KAmPo$_2$ (R-3m) was studied in r2SCAN+rVV10, where its formation enthalpy equals -1.2 eV/atom.
Within r2SCAN, Pt$_4$Si (I4/m) is found to have a real relative permittivity (n² − k²) at 633 nm of -7.9 and an imaginary part of the dielectric function at 633 nm of 17.
Y$_{10}$Si$_3$Sb$_3$ (P-62m) was studied in r2SCAN, where its mean atoms-in-molecules (AIM) charge on Y equals 1.36 e, its mean atoms-in-molecules (AIM) charge on Si equals -2.32 e and its mean atoms-in-molecules (AIM) charge on Sb equals -2.09 e.
V$_2$Pd$_4$Au$_3$ (C2/m) was studied in r2SCAN, where its formation enthalpy equals -0.2 eV/atom.